First-principles data

Q: What does PET-OMat-S (machine-learned potential) give for Au₆In₂BiSb₃ (gold indium bismuth antimonide) (Pm)?
A: The transverse acoustic velocity v_T in polycrystalline form is 1.104 km/s and the Debye temperature derived from elastic moduli is 128.5 K.

Q: What does HSE06 hybrid DFT give for Cd₃Hg₄STe₆ (Cm)?
A: The mean Cd–neighbor distance (4 nearest neighbors) is 2.803 Å.

Q: What does GGA-PBEsol give for the (11-20) surface of BaPtTeO6 (P312) (7.9 Å film) (remark: doubtful: the cells may differ in a second way, such as a distortion that only some of them made, so their differences needn't come from the stated change)?
A: The computed E_g is 0.55 eV.

Q: What does r2SCAN meta-GGA give for the neutral In vacancy (V_In) (next to 2 In and 10 Ti) in Ti₅In₃ intermetallic (Cmmm) (32 atoms/cell)?
A: The mean outward relaxation of the nearest neighbours around the defect is -0.035 Å and the max. displacement of host atoms is 0.225 Å.